Pt$_{3}$TiO$_{8}$ [P6$_{3}$mc], temperature: 300, grain: 50 by Boltzmann equation in PET-MAD, on a structure that the potential relaxed and DFT didn't → mean LTC in 50 nm grains at 300 K from Boltzmann transport calculations using a machine-learned force field 7.03 W/mK